| crystal | functional | remark | result |
|---|---|---|---|
| a single W adatom at an A step (with a square microfacet) of Os(0001) | transition-state theory on PBEsol with r²SCAN+rVV10's prefactor | the same calculation in r2SCAN+rVV10 missed its lab check on barriers | hopping rate per path along the step edge, at its foot, at 25 °C 8.8e-15 s⁻¹; hopping rate per path along the step edge, at its foot, at 100 °C 1.9e-09 s⁻¹; hopping rate per path along the step edge, at its foot, at 250 °C 0.0024 s⁻¹; hopping rate per path along the step edge, at its foot, at 400 °C 5.7 s⁻¹ |
| Pd monomer at a step with a close-packed edge row on Pd(100) | transition-state theory on RPBE with PBEsol's prefactor | the same calculation in r2SCAN+rVV10 missed its lab check on barriers; the slab's magnetism may be an artefact | hopping rate per path along the step edge, at its foot, at 25 °C 410000 s⁻¹; hopping rate per path along the step edge, at its foot, at 100 °C 1e+07 s⁻¹; hopping rate per path along the step edge, at its foot, at 250 °C 3.9e+08 s⁻¹; hopping rate per path along the step edge, at its foot, at 400 °C 3e+09 s⁻¹ |
| single Rh adatom at a B-type step on Rh(111) with 50% Sn in the edge row, at every other site | transition-state theory on RPBE with PBEsol's prefactor | the same calculation in r2SCAN+rVV10 missed its lab check on barriers; the adatom is metastable, as it's lower once it enters or rearranges the surface; the added element's arrangement is assumed | hopping rate per path along the step edge, at its foot, at 25 °C 380 s⁻¹; hopping rate per path along the step edge, at its foot, at 100 °C 34000 s⁻¹; hopping rate per path along the step edge, at its foot, at 250 °C 5.6e+06 s⁻¹ |
| a single Au adatom at a B step (with a triangular microfacet) of Pt(111) | transition-state theory on r²SCAN+rVV10 with PBEsol's prefactor | this method missed its lab check on barriers; the slab's magnetism may be an artefact | hopping rate per path along the step edge, at its foot, at 25 °C 38000 s⁻¹; hopping rate per path along the step edge, at its foot, at 100 °C 1.3e+06 s⁻¹; hopping rate per path along the step edge, at its foot, at 250 °C 7.2e+07 s⁻¹; hopping rate per path along the step edge, at its foot, at 400 °C 6.7e+08 s⁻¹ |